| formula | space group | functional | result |
|---|---|---|---|
| Cu5Rh3 | No. 166 | DFT-r2SCAN | imaginary part of the dielectric constant due to interband transitions at 0.5 eV 114; imaginary part of the dielectric constant due to interband transitions at 0.75 eV 76; imaginary part of the dielectric constant due to interband transitions at 1 eV 53; imaginary part of the dielectric constant due to interband transitions at 1.25 eV 39; imaginary part of the dielectric constant due to interband transitions at 1.5 eV 29; imaginary part of the dielectric constant due to interband transitions at 2 eV 21 |
| cadmium selenate (CdSeO4) | No. 31 | DFT-r2SCAN | energy separation between the two highest valence bands 0.00 eV |